Relaxed structures from a DFT study of these cases:
- an O vacancy with added 2 F near the interface of amorphous HfO2 on amorphous Al2O3
- an O vacancy near the interface of amorphous HfO2 on amorphous Al2O3

They can include metastable forms and reference structures, such as a clean host or a free molecule. Learned potentials proposed many of the starting structures, and made any amorphous part.

A periodic cell (Al52F2Hf40O157), relaxed in r2SCAN:
251
Lattice="11 0 0 0 11 0 0 0 23.3476" pbc="T T T"
Al 3.379 7.134 0.05
O 0.799 4.494 0.146
Hf 0.106 6.536 0.23
Hf 1.217 9.484 0.359
O 2.447 0.146 0.517
Hf 4.734 2.266 0.454
O 9.709 3.084 0.527
O 3.81 5.424 0.557
O 7.161 7.253 0.614
Hf 8.208 1.834 0.819
Hf 4.574 9.976 0.984
Hf 8.145 8.928 1.129
O 10.108 8.19 1.156
O 1.721 7.59 1.284
O 4.487 7.77 1.356
O 8.629 10.954 1.419
O 7.577 4.966 1.58
O 1.006 1.905 1.654
Hf 5.489 5.761 1.8
O 6.352 9.787 1.831
O 4.452 1.076 1.992
O 5.136 3.707 1.955
Hf 0.157 3.741 2.142
O 10.337 5.68 2.057
O 0.884 9.857 2.347
O 7.1 1.728 2.593
O 3.452 9.864 2.635
Hf 2.326 0.633 2.717
O 1.762 4.326 3.019
Hf 3.106 7.904 3.126
Hf 10.909 8.097 3.092
O 8.504 9.016 3.176
Hf 8.535 5.25 3.357
O 4.16 6.212 3.423
O 6.742 6.492 3.435
Hf 7.391 10.854 3.393
O 9.613 3.452 3.505
Hf 5.307 2.527 3.662
O 1.442 6.972 3.799
O 3.48 1.689 4.087
O 9.585 6.933 4.178
O 7.125 3.932 4.273
O 9.032 0.492 4.397
O 1.225 0.794 4.391
O 4.506 4.106 4.572
Hf 2.624 5.109 4.619
Hf 7.639 7.949 4.763
O 6.479 9.707 4.802
O 10.953 8.994 4.907
Hf 8.459 2.426 4.982
O 3.374 8.442 4.985
O 6.527 1.456 5.068
Hf 5.813 5.562 5.286
Hf 10.765 10.949 5.424
O 1.888 3.47 5.569
O 7.917 5.961 5.569
O 5.926 7.518 5.854
Hf 2.606 1.472 5.984
O 4.174 0.1 6.133
O 10.294 1.933 6.13
O 10.195 5.01 6.135
Hf 10.64 7.11 6.129
Hf 4.758 9.175 6.143
O 1.422 5.996 6.23
O 8.771 8.521 6.292
O 3.963 5.724 6.407
O 4.292 2.544 6.644
O 1.435 10.879 6.743
O 8.226 3.114 6.84
O 6.332 4.862 7.114
Hf 0.813 4.081 7.15
Hf 5.674 1.119 7.251
Hf 8.441 5.037 7.328
O 0.975 8.165 7.416
O 9.953 10.569 7.38
O 7.762 0.728 7.495
Hf 7.999 9.717 7.702
O 5.992 10.023 7.714
O 1.65 2.278 7.799
Hf 4.571 4.133 7.798
Hf 2.622 6.93 7.783
O 3.804 8.61 7.944
Hf 9.452 1.736 8.03
O 9.801 6.697 7.958
O 2.411 4.863 8.245
Hf 0.692 9.964 8.353
O 10.139 3.798 8.493
F 7.478 7.648 8.473
O 6.021 2.635 8.64
O 4.16 0.78 8.817
O 4.765 5.765 9.23
O 10.956 0.851 9.368
O 3.708 3.171 9.412
O 7.948 5.385 9.421
O 8.653 9.621 9.581
Hf 4.273 9.863 9.645
O 2.117 10.491 9.647
Hf 2.176 1.696 9.692
O 2.348 6.838 9.771
Hf 9.562 7.434 9.801
O 8.702 2.139 9.907
Hf 6.352 6.643 10.048
O 0.153 8.604 9.984
O 5.805 8.54 10.19
Hf 3.093 5.01 10.333
Hf 5.241 2.095 10.45
Hf 9.19 4.027 10.461
O 5.827 0.051 10.579
O 1.588 3.683 10.576
O 10.264 5.926 10.948
Hf 7.272 9.788 11.112
O 8.107 7.702 11.212
Hf 10.128 0.924 11.266
O 3.541 1.414 11.258
O 4.924 4.02 11.304
O 3.427 9.195 11.324
Hf 1.492 9.019 11.548
O 1.154 1.412 11.683
O 8.2 0.437 11.85
O 10.247 2.924 11.786
O 7.996 4.29 12.042
O 6.224 6.237 12.013
Al 0.951 3.268 12.146
O 10.847 10.15 12.138
F 3.051 5.807 12.263
Al 6.248 4.365 12.364
O 6.317 2.325 12.651
Al 10.711 6.195 12.663
Al 2.646 1.212 12.765
O 1.064 7.415 12.803
Al 7.435 7.255 12.922
O 7.035 9.074 13.008
O 0.605 4.763 13.118
Al 8.022 1.505 13.299
O 2.001 10.462 13.299
O 2.197 2.904 13.412
O 9.021 6.302 13.457
O 9.847 0.958 13.592
O 4.148 0.664 13.665
Al 2.65 6.676 13.742
Al 0.235 10.772 13.891
Al 8.312 4.627 14.027
Al 5.509 1.642 14.1
O 6.541 4.618 14.084
O 3.431 8.234 14.087
O 8.634 2.914 14.272
Al 3.521 10.048 14.288
O 6.929 0.569 14.434
O 4.295 5.903 14.519
Al 6.823 9.788 14.624
Al 1.477 4.088 14.692
O 6.72 7.295 14.723
Al 10.193 2.187 14.941
O 0.811 1.224 14.985
Al 4.871 7.575 15.025
O 1.863 5.854 15.127
Al 5.264 4.642 15.245
O 5.17 9.526 15.241
O 10.713 9.699 15.204
O 5.12 2.813 15.426
O 10.808 3.85 15.401
O 8.144 9.229 15.658
O 8.414 5.262 15.825
O 3.052 10.824 15.822
Al 8.155 7.351 15.898
O 2.372 3.232 16.025
Al 2.177 1.367 16.075
O 9.947 7.135 16.183
O 9.534 1.237 16.278
Al 9.271 10.437 16.38
Al 10.217 5.233 16.464
Al 0.029 8.505 16.486
O 4.307 7.392 16.701
O 5.811 4.929 16.941
Al 2.213 6.277 16.853
Al 4.337 10.318 17.025
O 1.599 7.964 17.148
Al 5.469 2.401 17.177
Al 7.609 4.696 17.349
O 5.289 0.733 17.396
O 7.207 2.88 17.369
O 0.67 5.566 17.418
O 7.349 7.179 17.507
Al 8.465 1.677 17.574
O 10.334 9.73 17.637
O 7.997 10.993 17.652
O 2.491 1.57 17.779
Al 2.524 3.409 17.811
Al 5.609 7.631 17.835
O 9.552 4.391 17.948
O 3.167 5.211 17.925
O 5.527 9.349 18.038
O 2.966 10.079 18.235
O 4.385 3.193 18.446
Al 4.878 5.005 18.504
Al 2.114 8.669 18.699
Al 6.864 10.253 18.73
O 1.153 3.565 18.969
O 9.128 2.058 19.132
Al 0.127 5.068 19.077
O 7.601 5.146 19.097
O 5.315 6.607 19.213
Al 10.69 10.39 19.244
Al 2.693 0.516 19.276
Al 8.013 6.981 19.291
O 9.739 6.868 19.523
O 7.652 8.859 19.533
O 0.859 0.639 19.561
Al 8.803 3.844 19.591
O 0.668 8.993 19.673
O 1.112 6.247 20.03
O 3.046 7.926 19.974
O 6.712 0.429 20.119
Al 0.998 2.312 20.203
O 2.75 1.999 20.313
O 5.357 4.449 20.306
Al 3.981 3.213 20.415
O 9.454 10.783 20.405
Al 8.277 1.283 20.54
Al 0.01 7.57 20.473
O 10.25 4.22 20.561
O 3.782 10.646 20.577
Al 2.697 6.316 20.816
O 7.824 3.044 20.854
Al 5.747 6.098 21.01
O 7.296 6.976 21.037
O 2.989 4.538 21.146
Al 3.988 8.888 21.169
Al 5.298 0.31 21.271
Al 7.271 8.719 21.252
O 5.076 2.245 21.438
O 5.675 9.364 21.557
Al 6.393 3.493 21.67
O 4.345 6.964 21.738
O 0.496 2.41 21.913
O 0.121 8.092 22.178
Al 9.56 10.64 22.16
O 8.517 1.039 22.308
Al 10.402 3.858 22.363
O 6.408 5.104 22.455
O 1.992 6.36 22.487
O 8.429 9.303 22.453
O 9.495 5.54 22.731
O 3.152 8.932 22.831
Al 2.553 4.546 22.929
O 0.119 10.945 22.881
O 5.227 0.381 23.043
O 2.863 2.783 23.242
Al 1.375 1.53 23.265
O 6.658 2.715 23.301
Al 7.833 5.743 23.319

A periodic cell (Al52F2Hf40O157, charge +2), relaxed in r2SCAN:
251
Lattice="11 0 0 0 11 0 0 0 23.3476" pbc="T T T"
Al 3.485 7.131 0.033
O 0.796 4.505 0.137
Hf 0.099 6.538 0.25
Hf 1.234 9.49 0.336
Hf 4.734 2.233 0.445
O 9.711 3.093 0.528
O 2.475 0.135 0.551
O 3.852 5.427 0.576
O 7.069 7.247 0.617
Hf 8.212 1.835 0.813
Hf 8.081 8.924 1.126
Hf 4.534 9.992 1.08
O 9.979 8.117 1.169
O 1.555 7.656 1.42
O 4.418 7.782 1.446
O 8.597 10.952 1.444
O 0.994 1.89 1.649
O 7.592 4.985 1.558
Hf 5.529 5.741 1.786
O 5.153 3.684 1.948
O 6.317 9.789 1.897
O 4.449 1.047 2.012
Hf 0.135 3.715 2.107
O 10.328 5.639 2.062
O 0.815 9.947 2.304
O 7.126 1.741 2.613
Hf 2.298 0.636 2.732
O 3.42 9.84 2.812
O 1.792 4.325 2.924
Hf 10.923 8.162 3.014
O 8.508 9.055 3.183
Hf 8.577 5.274 3.321
Hf 3.095 7.879 3.259
O 6.755 6.5 3.413
Hf 7.437 10.875 3.399
O 9.614 3.449 3.49
O 4.187 6.21 3.488
Hf 5.31 2.492 3.639
O 1.414 6.991 3.85
O 3.49 1.67 4.097
O 9.591 6.979 4.132
O 7.129 3.957 4.261
O 1.223 0.828 4.411
O 9.049 0.554 4.485
O 4.519 4.069 4.547
Hf 2.631 5.011 4.532
Hf 7.643 7.956 4.735
O 6.468 9.715 4.793
O 10.97 9.052 4.863
Hf 8.433 2.488 4.974
O 6.538 1.472 5.083
Hf 5.827 5.552 5.22
O 3.298 8.17 5.311
Hf 10.79 10.958 5.432
O 1.897 3.409 5.49
O 7.913 5.997 5.544
O 5.909 7.504 5.815
Hf 2.643 1.484 5.994
O 10.099 4.976 6.005
Hf 10.63 7.131 6.037
O 4.197 0.102 6.128
O 1.364 5.88 6.144
Hf 4.833 9.211 6.129
O 10.439 2.107 6.224
O 8.8 8.543 6.253
O 3.971 5.613 6.415
O 4.34 2.562 6.668
O 8.204 3.1 6.846
O 1.454 10.925 6.768
Hf 0.601 3.935 6.936
O 6.377 4.898 7.097
Hf 5.708 1.121 7.255
Hf 8.449 5.059 7.306
Hf 2.705 7.046 7.288
O 0.978 8.204 7.274
O 9.972 10.611 7.372
O 7.763 0.708 7.547
Hf 8.044 9.694 7.701
O 6.021 9.984 7.681
O 1.746 2.4 7.809
Hf 4.712 4.123 7.83
O 9.84 6.703 7.893
Hf 9.437 1.734 8.049
O 3.824 8.615 7.956
O 2.317 5.138 8.438
F 7.488 7.663 8.423
Hf 0.721 9.969 8.357
O 10.11 3.827 8.456
O 6.081 2.654 8.678
O 4.263 0.777 8.822
O 4.82 5.712 9.312
O 2.16 6.381 9.263
O 10.996 0.875 9.355
O 3.752 3.17 9.397
O 8.017 5.446 9.392
O 8.742 9.571 9.57
Hf 4.289 9.835 9.63
O 2.167 10.561 9.575
Hf 2.178 1.698 9.682
Hf 9.622 7.397 9.771
O 8.754 2.127 9.919
O 0.283 8.523 9.986
Hf 6.414 6.662 10.056
O 5.847 8.548 10.186
Hf 3.255 4.859 10.444
Hf 5.284 2.017 10.474
Hf 9.206 4.045 10.458
O 5.844 0.009 10.622
O 1.66 3.67 10.608
O 10.299 5.906 10.951
O 3.309 8.969 11.143
Hf 7.338 9.767 11.117
O 3.552 1.385 11.24
O 8.148 7.671 11.192
Hf 10.142 0.966 11.271
O 4.865 3.949 11.413
O 1.17 1.413 11.691
Hf 1.428 9.027 11.669
O 8.218 0.441 11.838
O 10.283 2.968 11.781
O 7.949 4.24 11.944
O 6.236 6.215 12.003
O 10.806 10.175 12.146
Al 0.983 3.269 12.168
F 3.056 5.982 12.168
Al 6.253 4.339 12.382
O 6.319 2.297 12.651
Al 10.708 6.16 12.681
Al 2.667 1.217 12.771
O 1.019 7.412 12.844
Al 7.449 7.226 12.926
O 7.087 9.053 12.997
O 0.674 4.773 13.125
Al 8.023 1.504 13.298
O 2.006 10.458 13.297
O 2.233 2.901 13.425
O 9.016 6.237 13.442
O 9.859 0.996 13.579
O 4.158 0.646 13.659
Al 2.66 6.667 13.764
Al 0.225 10.803 13.915
Al 5.516 1.624 14.117
O 6.548 4.609 14.09
Al 8.31 4.633 14.118
O 3.422 8.238 14.07
O 8.63 2.923 14.263
Al 3.536 10.046 14.322
O 6.943 0.554 14.429
O 4.299 5.895 14.476
Al 6.837 9.774 14.617
Al 1.491 4.09 14.72
O 6.735 7.284 14.715
O 0.814 1.238 14.993
Al 10.189 2.205 14.952
Al 4.879 7.576 15.013
Al 5.256 4.637 15.249
O 1.879 5.855 15.153
O 5.178 9.508 15.208
O 10.711 9.709 15.205
O 5.122 2.805 15.428
O 10.803 3.873 15.399
O 8.142 9.227 15.671
O 3.059 10.83 15.841
O 8.409 5.269 15.854
Al 8.153 7.364 15.921
O 2.37 3.232 16.047
Al 2.172 1.371 16.1
O 9.949 7.141 16.178
O 9.521 1.244 16.275
Al 9.262 10.442 16.396
Al 10.219 5.246 16.493
Al 0.032 8.513 16.491
O 4.314 7.371 16.684
O 5.798 4.923 16.946
Al 2.213 6.287 16.88
Al 4.321 10.336 17.073
Al 5.466 2.408 17.193
O 1.604 7.977 17.163
O 5.295 0.737 17.411
O 7.206 2.887 17.386
Al 7.597 4.707 17.377
O 0.664 5.589 17.45
O 7.346 7.162 17.517
Al 8.461 1.68 17.585
O 10.337 9.735 17.641
O 7.997 10.995 17.663
O 2.478 1.569 17.803
Al 2.519 3.411 17.837
Al 5.603 7.623 17.837
O 9.541 4.399 17.963
O 3.158 5.216 17.95
O 5.519 9.343 18.036
O 2.958 10.086 18.269
O 4.373 3.191 18.457
Al 4.865 5 18.515
Al 2.103 8.674 18.725
Al 6.855 10.253 18.734
O 1.143 3.579 18.985
O 9.132 2.051 19.142
Al 0.114 5.084 19.107
O 7.591 5.146 19.127
O 5.313 6.604 19.221
Al 2.673 0.524 19.309
Al 8.016 6.978 19.305
Al 10.68 10.392 19.251
O 9.742 6.863 19.539
O 7.647 8.848 19.528
O 0.843 0.644 19.582
Al 8.794 3.834 19.601
O 0.656 8.994 19.693
O 3.031 7.925 20.007
O 6.705 0.424 20.132
O 1.092 6.24 20.107
Al 0.974 2.322 20.212
O 2.73 2.011 20.336
O 5.343 4.439 20.316
Al 3.963 3.218 20.446
O 9.44 10.764 20.414
Al 8.274 1.272 20.546
Al 10.997 7.58 20.503
O 10.238 4.213 20.57
O 3.755 10.654 20.615
O 7.813 3.028 20.86
Al 2.685 6.324 20.861
Al 5.759 6.09 21.001
O 7.309 6.975 21.066
O 2.987 4.554 21.194
Al 7.27 8.724 21.246
Al 3.986 8.899 21.18
Al 5.295 0.289 21.291
O 5.056 2.236 21.475
O 5.675 9.365 21.527
Al 6.386 3.482 21.674
O 4.373 6.971 21.749
O 0.492 2.416 21.928
O 0.128 8.118 22.214
Al 9.569 10.629 22.164
O 8.533 1.033 22.319
Al 10.402 3.866 22.359
O 6.402 5.091 22.455
O 8.412 9.306 22.47
O 2.027 6.406 22.571
O 9.494 5.558 22.731
O 3.174 8.922 22.875
O 0.138 10.953 22.871
Al 2.562 4.552 22.971
O 5.22 0.334 23.074
Al 1.379 1.525 23.261
O 6.656 2.699 23.308
O 2.863 2.782 23.274
Al 7.822 5.775 23.281

A periodic cell (Al52F2Hf40O157, charge +1, net moment 1 μB), relaxed in r2SCAN:
251
Lattice="11 0 0 0 11 0 0 0 23.3476" pbc="T T T"
O 0.799 4.488 0.147
Al 3.383 7.132 0.061
Hf 0.108 6.53 0.227
Hf 1.221 9.478 0.355
O 2.46 0.136 0.539
Hf 4.734 2.253 0.455
O 9.712 3.082 0.531
O 3.812 5.423 0.573
O 7.146 7.245 0.617
Hf 8.212 1.83 0.819
Hf 4.563 9.975 1.011
Hf 8.14 8.917 1.123
O 10.098 8.177 1.156
O 1.707 7.597 1.304
O 4.475 7.771 1.381
O 8.62 10.949 1.433
O 7.589 4.966 1.573
O 1 1.889 1.657
Hf 5.507 5.755 1.782
O 6.351 9.778 1.832
O 4.463 1.069 2.008
O 5.145 3.701 1.958
Hf 0.15 3.723 2.128
O 10.343 5.668 2.061
O 0.887 9.863 2.346
O 7.122 1.732 2.614
Hf 2.327 0.63 2.727
O 3.468 9.859 2.702
O 1.777 4.296 2.996
Hf 10.932 8.095 3.069
Hf 3.124 7.896 3.164
O 8.509 9.014 3.172
Hf 8.555 5.252 3.344
O 4.188 6.204 3.443
O 6.756 6.491 3.427
Hf 7.409 10.849 3.373
O 9.618 3.448 3.506
Hf 5.314 2.52 3.658
O 1.457 6.955 3.781
O 3.479 1.701 4.095
O 9.602 6.943 4.17
O 7.128 3.936 4.269
O 9.033 0.482 4.413
O 1.23 0.798 4.402
O 4.516 4.095 4.58
Hf 2.629 5.075 4.572
Hf 7.654 7.945 4.752
O 6.468 9.698 4.777
O 10.981 8.993 4.898
Hf 8.461 2.423 4.976
O 6.526 1.464 5.095
O 3.364 8.339 5.082
Hf 5.836 5.556 5.251
Hf 10.772 10.948 5.425
O 1.891 3.482 5.588
O 7.939 5.96 5.551
O 5.939 7.506 5.85
Hf 2.61 1.496 5.989
O 4.179 0.107 6.131
O 10.302 1.93 6.128
O 10.215 5.027 6.126
Hf 10.651 7.14 6.109
Hf 4.802 9.197 6.104
O 1.444 6.004 6.172
O 8.786 8.534 6.278
O 3.979 5.683 6.442
O 4.307 2.553 6.663
O 8.244 3.118 6.835
O 1.445 10.912 6.76
O 6.377 4.87 7.1
Hf 5.697 1.119 7.233
Hf 0.802 4.124 7.159
Hf 8.474 5.045 7.318
O 1.013 8.177 7.384
O 9.973 10.563 7.39
O 7.777 0.725 7.514
Hf 2.693 6.952 7.591
Hf 8.025 9.713 7.71
O 6.008 10.018 7.697
O 1.665 2.339 7.816
Hf 4.673 4.123 7.81
O 9.831 6.722 7.949
O 3.832 8.616 7.93
Hf 9.471 1.739 8.023
O 2.274 5.03 8.377
Hf 0.72 9.966 8.357
O 10.143 3.811 8.484
F 7.497 7.661 8.461
O 6.053 2.643 8.65
O 4.207 0.787 8.825
O 4.802 5.733 9.254
O 10.979 0.865 9.37
O 3.718 3.184 9.384
O 7.98 5.412 9.407
O 8.679 9.611 9.592
Hf 4.282 9.845 9.608
O 2.148 10.533 9.624
Hf 2.167 1.694 9.694
O 2.389 6.816 9.698
Hf 9.576 7.43 9.8
O 8.725 2.138 9.906
O 0.191 8.588 9.998
Hf 6.383 6.655 10.05
O 5.824 8.547 10.178
Hf 5.251 2.051 10.449
Hf 3.183 4.929 10.39
Hf 9.188 4.032 10.461
O 5.811 0.026 10.613
O 1.635 3.674 10.609
O 10.277 5.923 10.951
Hf 7.289 9.783 11.122
O 8.111 7.69 11.212
O 3.345 8.984 11.173
Hf 10.122 0.947 11.266
O 3.538 1.416 11.256
O 4.891 3.988 11.336
Hf 1.434 9.016 11.615
O 1.151 1.412 11.697
O 8.194 0.448 11.845
O 10.26 2.946 11.781
O 7.975 4.27 12.012
O 6.219 6.223 12.004
Al 0.959 3.268 12.165
F 3.054 5.863 12.236
O 10.81 10.165 12.153
Al 6.242 4.346 12.369
O 6.304 2.32 12.649
Al 10.699 6.176 12.676
Al 2.648 1.22 12.773
O 1.036 7.409 12.826
Al 7.427 7.242 12.929
O 7.041 9.066 13.008
O 0.622 4.764 13.128
Al 8.015 1.508 13.303
O 2.006 10.449 13.28
O 2.211 2.907 13.424
O 9.009 6.277 13.452
O 9.842 0.979 13.589
O 4.144 0.655 13.665
Al 2.658 6.67 13.759
Al 0.222 10.788 13.9
Al 5.502 1.638 14.109
O 6.534 4.618 14.083
Al 8.301 4.63 14.058
O 3.43 8.238 14.073
O 8.622 2.919 14.273
Al 3.521 10.047 14.31
O 6.925 0.566 14.431
O 4.293 5.905 14.509
Al 6.822 9.787 14.627
Al 1.478 4.088 14.71
O 6.72 7.29 14.723
Al 10.184 2.195 14.948
O 0.811 1.227 14.98
Al 4.873 7.579 15.027
O 1.867 5.852 15.14
Al 5.257 4.644 15.25
O 5.167 9.523 15.236
O 10.711 9.702 15.203
O 5.112 2.817 15.424
O 10.801 3.855 15.403
O 8.14 9.228 15.662
O 8.407 5.264 15.834
O 3.04 10.82 15.831
Al 8.15 7.354 15.911
O 2.365 3.228 16.038
Al 2.169 1.365 16.089
O 9.945 7.136 16.18
O 9.526 1.237 16.279
Al 9.265 10.436 16.388
Al 10.211 5.235 16.476
Al 0.028 8.506 16.487
O 4.311 7.391 16.7
O 5.805 4.927 16.945
Al 2.206 6.275 16.868
Al 4.331 10.321 17.042
Al 5.463 2.406 17.179
O 1.599 7.965 17.153
O 5.281 0.738 17.382
O 7.202 2.879 17.369
Al 7.604 4.694 17.359
O 0.663 5.568 17.429
O 7.346 7.174 17.515
Al 8.457 1.674 17.579
O 10.333 9.73 17.638
O 7.994 10.989 17.658
O 2.486 1.566 17.791
Al 2.522 3.406 17.825
Al 5.606 7.631 17.844
O 3.164 5.211 17.935
O 9.543 4.389 17.952
O 5.528 9.35 18.044
O 2.965 10.078 18.247
O 4.381 3.191 18.454
Al 4.875 5.003 18.512
Al 2.112 8.666 18.708
Al 6.871 10.243 18.742
O 1.149 3.565 18.977
O 9.12 2.055 19.136
Al 0.121 5.068 19.088
O 7.595 5.14 19.107
O 5.314 6.605 19.222
Al 10.688 10.388 19.246
Al 2.689 0.513 19.29
Al 8.012 6.971 19.301
O 9.739 6.856 19.53
O 7.652 8.845 19.542
O 0.856 0.636 19.571
Al 8.798 3.838 19.597
O 0.663 8.989 19.676
O 1.11 6.242 20.046
O 3.043 7.922 19.985
O 6.71 0.423 20.127
Al 0.994 2.31 20.209
O 2.747 1.997 20.323
O 5.357 4.444 20.315
Al 3.979 3.209 20.425
O 9.45 10.777 20.405
Al 8.275 1.279 20.546
Al 0.007 7.567 20.477
O 10.248 4.212 20.564
O 3.776 10.642 20.591
Al 2.695 6.313 20.828
O 7.825 3.041 20.869
Al 5.743 6.094 21.018
O 7.299 6.964 21.056
O 2.991 4.536 21.16
Al 3.988 8.883 21.177
Al 5.297 0.299 21.281
Al 7.271 8.71 21.26
O 5.072 2.239 21.453
O 5.677 9.358 21.557
Al 6.39 3.487 21.677
O 4.345 6.963 21.751
O 0.496 2.405 21.92
O 0.126 8.093 22.184
Al 9.569 10.633 22.157
O 8.524 1.03 22.315
Al 10.404 3.852 22.361
O 6.394 5.096 22.472
O 1.995 6.359 22.504
O 8.434 9.297 22.457
O 9.498 5.538 22.731
O 3.155 8.928 22.846
Al 2.556 4.54 22.94
O 0.128 10.944 22.881
O 5.222 0.366 23.056
Al 1.378 1.52 23.267
O 6.658 2.705 23.31
O 2.863 2.776 23.256
Al 7.833 5.745 23.306
